Calculated properties

When the V_Al–S complex in tetragonal Al3Ru2 [I4/mmm] (energetically preferred site on the aluminum sublattice, sulfur adjacent to 4 Ru and 5 Al) is calculated with r2SCAN, the shortest S-Ru interatomic distance is 2.33 Å, the shortest S-Al interatomic distance is 2.70 Å and the distance from S to the nearest ideal Al lattice site (vacant) is 0.17 Å. When an O vacancy (charge +1; the missing O was bonded to 1 In and 2 Ga; nearest metals Ga at 1.6 Å, In at 1.8 Å, Ga at 2.6 Å, Ga at 3.3 Å and In at 3.4 Å) in amorphous indium-gallium oxide (1:2 In:Ga) is calculated with HSE06 (remark: not checked against measurements; a learned potential made the glass), the ΔE vs. the mean of the q+1 and q−1 charge states (state q never stable if ΔE > 0) is 0.65 eV. When an O atom (bonded to 1 Ga and 2 Zn; 3.87 Å from the defect) at an O vacancy (charge 0; the missing O was bonded to 1 Ga and 2 Zn; nearest metals Zn at 1.6 Å, Ga at 1.6 Å, Zn at 2.1 Å, Zn at 3.3 Å and Ga at 3.3 Å) in a-InGaZnO (In:Ga:Zn = 1:1:2) is calculated with r2SCAN (remark: not checked against measurements; a learned potential made the glass; includes a lasting rearrangement of the glass; with the core hole its sign may differ), the initial-state oxygen 1s core-electron binding energy minus its mean value in the film without defects is -0.14 eV and the initial-state O 1s core-level shift (CLS) from the same atom's binding energy in the pristine structure is 0.20 eV. When an ordered monolayer of the thiol C18H38S (R-SH → RS* + ½ H2, R = octadecyl) on Cu(110) (clean surface) is calculated with r2SCAN+rVV10 on rev-vdW-DF2 geometries (remark: this kind of calculation missed its lab check; without the metal adatoms that real thiolates bind), the grafting density giving the lowest per-molecule energy (of 3.72, 4.46 and 5.58) is 4.46 molecules/nm².